Computed values

C<sub>7</sub>H<sub>8</sub>S (P2<sub>1</sub>/c) / r2SCAN with spin–orbit coupling / SOC-corrected r2SCAN band gap: 3.89 eV
C<sub>2</sub>H<sub>5</sub>ClZn (Pbca) / r2SCAN with spin–orbit coupling / SOC-corrected r2SCAN band gap: 4.03 eV
PbTiO3 (P21/m) / r2SCAN with spin–orbit coupling / SOC-corrected r2SCAN band gap: 2.71 eV
Na2Sc2ThTe6 (C2/m) / r2SCAN with spin–orbit coupling / SOC-corrected r2SCAN band gap: 0.98 eV